Computed values

Q: What does DFT (r2SCAN) give for substitutional H on an O site in amorphous In-Ga-Sn-Zn oxide, In:Ga:Sn:Zn = 2:1:1:2 (+1 charge state, H–Ga bond length 1.59 Å, shortest H···O distance 2.74 Å) (remark: a learned potential made the glass; this method's wavenumbers just missed their lab check)?
A: The harmonic ν_max of H is 1735 cm^-1 and the Bader net charge on hydrogen is -0.44 e.

Task: estimate the DFT (r2SCAN) result for a single H substituting for one O in amorphous In–Ta oxide of composition In:Ta = 5:1 (-1 charge state, H–In bond lengths 1.83 Å and 1.96 Å, shortest H···O distance 2.43 Å) (remark: a learned potential made the glass; this method's wavenumbers just missed their lab check).
Answer: harmonic ν_max of H 1548 cm^-1 and Bader net charge on hydrogen -0.45 e

Q: What does DFT (r2SCAN) give for amorphous indium gallium tin oxide (In:Ga:Sn = 4:1:1 in atomic ratio) with interstitial hydrogen (-1 charge state, H–In bond lengths 1.79 Å and 2.04 Å, shortest H···O distance 2.32 Å) (remark: a learned potential made the glass; this method's wavenumbers just missed their lab check)?
A: The harmonic ν_max of H is 1531 cm^-1 and the Bader net charge on hydrogen is -0.36 e.

Task: estimate the DFT (r2SCAN) result for H_O (one H on an O site) in amorphous In-Mg-Zn oxide with In:Mg:Zn = 3:1:2 (q = +1, d(H–In) = 1.76 Å, d(H–Mg) = 1.96 Å, d_min(H···O) = 2.48 Å) (remark: a learned potential made the glass; this method's wavenumbers just missed their lab check).
Answer: harmonic ν_max of H 1761 cm^-1 and Bader net charge on hydrogen -0.52 e

Q: What does DFT (r2SCAN) give for a single H substituting for one O in amorphous In–W oxide of composition In:W = 5:1 (+1 charge state, H–W bond lengths 1.84 Å and 1.90 Å, shortest H···O distance 2.24 Å) (remark: a learned potential made the glass; this method's wavenumbers just missed their lab check)?
A: The harmonic ν_max of H is 1906 cm^-1 and the Bader net charge on hydrogen is -0.48 e.

Task: estimate the DFT (r2SCAN) result for a single H substituting for one O in amorphous Sn–Zn oxide of composition Sn:Zn = 1:2 (-1 charge state, H–Sn bond lengths 1.73 Å and 2.34 Å, shortest H···O distance 2.60 Å) (remark: a learned potential made the glass; this method's wavenumbers just missed their lab check).
Answer: harmonic ν_max of H 1683 cm^-1 and Bader net charge on hydrogen -0.37 e

Q: What does DFT (r2SCAN) give for amorphous indium gallium magnesium oxide (In:Ga:Mg = 1:1:1 in atomic ratio) with interstitial hydrogen (-1 charge state, H–Ga bond length 1.55 Å, shortest H···O distance 2.40 Å) (remark: a learned potential made the glass; this method's wavenumbers just missed their lab check)?
A: The harmonic ν_max of H is 1965 cm^-1 and the Bader net charge on hydrogen is -0.40 e.